Calculated properties

[a learned potential, harmonic, on a structure that the potential relaxed and DFT didn't] Rb₁₁Ag₃O₅ (R3m): lowest Γ-point optical phonon frequency from a machine-learned potential (negative if imaginary) = 19 cm⁻¹, MLIP highest zone-center phonon frequency without the non-analytical correction = 294 cm⁻¹, lowest phonon frequency at cell-doubling wavevectors from a machine-learning potential (negative if imaginary) = 10 cm⁻¹, largest imaginary phonon frequency from a machine-learning potential (given as negative, 0 if none) = 0 cm⁻¹, upper limit of the phonon spectrum predicted by an ML potential = 296 cm⁻¹, average vibrational frequency calculated with a machine-learned force field = 118 cm⁻¹